DFT results

Formula, Space group, Functional, Result
C17H14Cl2N2O2, P-1, r²SCAN + SOC, valence-band spin splitting 0.00 meV; linear spin-splitting coefficient for holes 0.00 eV Å; spin-orbit-induced spin splitting in the conduction band 0.00 meV; spin-splitting parameter α of the conduction band 0.00 eV Å
Ac2UAs2N2, C2/m, r²SCAN + SOC, valence-band spin splitting 0.00 meV; linear spin-splitting coefficient for holes 0.00 eV Å; spin-orbit-induced spin splitting in the conduction band 0.00 meV; spin-splitting parameter α of the conduction band 0.00 eV Å
SrHf(PO4)2, C2/m, r²SCAN + SOC, valence-band spin splitting 0.00 meV; linear spin-splitting coefficient for holes 0.00 eV Å; spin-orbit-induced spin splitting in the conduction band 0.00 meV; spin-splitting parameter α of the conduction band 0.00 eV Å
Y2UO6, Immm, r²SCAN + SOC, valence-band spin splitting 0.00 meV; linear spin-splitting coefficient for holes 0.00 eV Å; spin-orbit-induced spin splitting in the conduction band 0.00 meV; spin-splitting parameter α of the conduction band 0.00 eV Å
Sr3MgSb2O9, P-3m1, r²SCAN + SOC, valence-band spin splitting 0.00 meV; linear spin-splitting coefficient for holes 0.00 eV Å; spin-orbit-induced spin splitting in the conduction band 0.00 meV; spin-splitting parameter α of the conduction band 0.00 eV Å
La2WC3, Cmce, r²SCAN + SOC, valence-band spin splitting 0.00 meV; linear spin-splitting coefficient for holes 0.00 eV Å; spin-orbit-induced spin splitting in the conduction band 0.00 meV; spin-splitting parameter α of the conduction band 0.00 eV Å
Tl5Ag3(P2S6)2, C2/c, r²SCAN + SOC, valence-band spin splitting 0.00 meV; linear spin-splitting coefficient for holes 0.00 eV Å; spin-orbit-induced spin splitting in the conduction band 0.00 meV; spin-splitting parameter α of the conduction band 0.00 eV Å
C16H12CdO5, P2/c, r²SCAN + SOC, valence-band spin splitting 0.00 meV; linear spin-splitting coefficient for holes 0.00 eV Å; spin-orbit-induced spin splitting in the conduction band 0.00 meV; spin-splitting parameter α of the conduction band 0.00 eV Å
monazite-type PbSeO4, -, r²SCAN + SOC, valence-band spin splitting 0.00 meV; linear spin-splitting coefficient for holes 0.00 eV Å; spin-orbit-induced spin splitting in the conduction band 0.00 meV; spin-splitting parameter α of the conduction band 0.00 eV Å
C13H15NO3, Cc, r²SCAN + SOC, valence-band spin splitting 0.00 meV; spin-orbit-induced spin splitting in the conduction band 0.00 meV
C5H11N, P21/c, r²SCAN + SOC, valence-band spin splitting 0.00 meV; linear spin-splitting coefficient for holes 0.00 eV Å; spin-orbit-induced spin splitting in the conduction band 0.00 meV; spin-splitting parameter α of the conduction band 0.00 eV Å
In2SnS4, Pnma, r²SCAN + SOC, valence-band spin splitting 0.00 meV; linear spin-splitting coefficient for holes 0.00 eV Å; spin-orbit-induced spin splitting in the conduction band 0.00 meV; spin-splitting parameter α of the conduction band 0.00 eV Å
CsHgPdF5, Imma, r²SCAN + SOC, valence-band spin splitting 0.00 meV; linear spin-splitting coefficient for holes 0.00 eV Å; spin-orbit-induced spin splitting in the conduction band 0.00 meV; spin-splitting parameter α of the conduction band 0.00 eV Å
GaTiTaO6, P4_2nm, r²SCAN + SOC, valence-band spin splitting 0.00 meV; spin-orbit-induced spin splitting in the conduction band 0.00 meV
YS2, Pnma, r²SCAN + SOC, valence-band spin splitting 0.00 meV; linear spin-splitting coefficient for holes 0.00 eV Å; spin-orbit-induced spin splitting in the conduction band 0.00 meV; spin-splitting parameter α of the conduction band 0.00 eV Å
C9H6N2S, P-1, r²SCAN + SOC, valence-band spin splitting 0.00 meV; linear spin-splitting coefficient for holes 0.00 eV Å; spin-orbit-induced spin splitting in the conduction band 0.00 meV; spin-splitting parameter α of the conduction band 0.00 eV Å
Bi4GeSe7, P-3m1, r²SCAN + SOC, valence-band spin splitting 0.00 meV; linear spin-splitting coefficient for holes 0.00 eV Å; spin-orbit-induced spin splitting in the conduction band 0.00 meV; spin-splitting parameter α of the conduction band 0.00 eV Å
KNaPb2Cl6, R3, r²SCAN + SOC, valence-band spin splitting 7 meV; linear spin-splitting coefficient for holes 0.18 eV Å; spin-orbit-induced spin splitting in the conduction band 220 meV; spin-splitting parameter α of the conduction band 1.1 eV Å
C13H6CrO5, P-1, r²SCAN + SOC, valence-band spin splitting 0.00 meV; linear spin-splitting coefficient for holes 0.00 eV Å; spin-orbit-induced spin splitting in the conduction band 0.00 meV; spin-splitting parameter α of the conduction band 0.00 eV Å
BaLaInS4, P2_1/m, r²SCAN + SOC, valence-band spin splitting 0.00 meV; linear spin-splitting coefficient for holes 0.00 eV Å; spin-orbit-induced spin splitting in the conduction band 0.00 meV; spin-splitting parameter α of the conduction band 0.00 eV Å
BaPdO3, P6_3/mmc, r²SCAN + SOC, valence-band spin splitting 0.00 meV; linear spin-splitting coefficient for holes 0.00 eV Å; spin-orbit-induced spin splitting in the conduction band 0.00 meV; spin-splitting parameter α of the conduction band 0.00 eV Å
C14H14Cl4O, P-1, r²SCAN + SOC, valence-band spin splitting 0.00 meV; linear spin-splitting coefficient for holes 0.00 eV Å; spin-orbit-induced spin splitting in the conduction band 0.00 meV; spin-splitting parameter α of the conduction band 0.00 eV Å
C3H10NI, P2_1/m, r²SCAN + SOC, valence-band spin splitting 0.00 meV; linear spin-splitting coefficient for holes 0.00 eV Å; spin-orbit-induced spin splitting in the conduction band 0.00 meV; spin-splitting parameter α of the conduction band 0.00 eV Å
CaAcAlS4, P2_1/m, r²SCAN + SOC, valence-band spin splitting 0.00 meV; linear spin-splitting coefficient for holes 0.00 eV Å; spin-orbit-induced spin splitting in the conduction band 0.00 meV; spin-splitting parameter α of the conduction band 0.00 eV Å